With DFT-PBEsol, we obtain for Li2BaMg2Si2 (R-3m) a N(E) within ~0.4 eV of E_F of 0.188 states/eV per atom. Calculations on LaAuGa2 (Cmcm) with DFT-r2SCAN yield a N(E) within ~0.4 eV of E_F of 0.325 states/eV per atom, a modulus of rigidity (Hill average) of 42.80 GPa, a Young's modulus E in the Hill approximation of 110.1 GPa, a Poisson's ratio ν_H in the Hill approximation of 0.286, a speed of sound (longitudinal, polycrystalline) of 3.898 km s⁻¹ and a polycrystalline shear wave velocity of 2.132 km s⁻¹. With r2SCAN+D3(BJ)-ATM, we obtain for the (010) surface of KCNSe (P21/c) (11.2 Å film) an EA of 1.3 eV. With DFT-PBEsol, we obtain for Lu incorporated on the Y sublattice (Lu_Y) in YCu2O4 (I4_1/a) (1 in 4) a N(E) within ~0.4 eV of E_F of 0.393 states/eV per atom, a spin polarisation near the Fermi level of 25.88 %, a M_tot per cell of 3.452 μB and a max. atomic spin moment m_s of 0.248 μB. With OFR2, we obtain for Ba4Zn4N (I4/mmm) a N(E) within ~0.4 eV of E_F of 0.726 states/eV per atom. With rVV10, we obtain for Mo2S2SeTe (C2/m) a bulk elastic modulus of 48 GPa. With SevenNet-l3i5 (machine-learned potential), we obtain for Rb2PdPtO4 (Amm2) a softest optical mode frequency at q = 0 (negative if unstable) of 48.64 cm^-1. With vdW-DF, we obtain for the (11-20) surface of BaLaNO (R3m) (11.3 Å film) a valence band maximum below the vacuum level of 1.7 eV. With DFT-r2SCAN, we obtain for Bi substituting for Te (site 3 of 7) in Cd2Hg3Zn2Te7 (Cm) (1 in 21) an energy of substitution of 1.7 eV. Calculations on the Ta5Ru6Pt(001) surface (Immm) (6.3 Å film) with SevenNet-l3i5 (machine-learned potential) yield a surface energy γ of 2.4 J m-2. Calculations on Ba substituting for La in La2AuIn8 (P4/mmm) (1 in 8) with DFT-HSE06 yield an energy of substitution of 1.1 eV. Calculations on Mg6ZnGa (Amm2) with BEEF-vdW yield a N(E) within ~0.4 eV of E_F of 0.385 states/eV per atom.